| crystal | space group | system | theory | result |
|---|---|---|---|---|
| In8Ir(PF6)7F6 | #1 | non-spin-polarized | r2SCAN meta-GGA | enthalpy of formation -2.54 eV per atom |
| CeCoGe | #129 | - | GGA-PBEsol | total magnetic moment per atom 0.41 μB/atom |
| ordered Mg0.5Cd0.25Zn0.25S | #121 | - | r²SCANh | enthalpy of formation -1.30 eV per atom |
| CaCoC2 | #38 | - | r2SCAN meta-GGA | equilibrium crystal shape (ECS) elongation 1.19; degree of flatness of the equilibrium particle shape 1.05; Wulff area fraction of the main facet family 39 %; surface energy weighted by Wulff facet area fractions 1.31 J/m2; nanoparticle formation energy (size 5 nm) 0.015 eV per atom; particle sphericity from the Wulff construction 0.93 |
| Cu2MgSnTe4 | #121 | - | HSE06 hybrid DFT | total magnetic moment per atom 0.00 μB/atom |
| cubic double perovskite barium magnesium tungstate | - | - | the study of doping limits (r²SCAN, against HSE06's band edges) | p-type Fermi-level pinning energy above the valence-band maximum 0.94 eV; n-type Fermi-level pinning position below the conduction band edge -0.10 eV |
| h-thulium manganite | - | - | r2SCAN meta-GGA | energy gain of noncollinear order over the lowest collinear state 7.0 meV per magnetic atom; energy gain of noncollinear order at fixed geometry 7.0 meV per magnetic atom; noncoplanar energy gain ΔE vs. the lowest collinear or coplanar spin arrangement 0.0 meV per magnetic atom; stabilisation energy of the lowest-energy order found (collinear or non-collinear) with respect to the candidate's own magnetic order 7.0 meV per magnetic atom; angle between the nearest non-collinear spins 120 degrees; energy gain of the most stable spin configuration, collinear or otherwise, over ferromagnetic alignment 62 meV per magnetic atom |
| RbLa20Ag3S32(110) surface | #82 | - | r2SCAN meta-GGA | surface energy σ 0.61 J/m2 |
| Fe6CoAl(10-10) surface | #166 | - | r2SCAN meta-GGA | surface energy σ 2.57 J/m2 |
| Ba24RhMo7O48 | #2 | - | HSE06 hybrid DFT | calculated VBM–CBM gap 1.69 eV |
| Ni3P | I-4 | - | r2SCAN meta-GGA | total magnetic moment per atom 0.00 μB/atom |
| Na2Se2O7 | #2 | - | derived from HSE06, and from the study of self-trapping (r²SCAN+rVV10, with the carrier's self-interaction removed), with any spin-orbit correction | calculated band gap (including any spin-orbit correction) minus the self-trapped hole level depth 1.86 eV |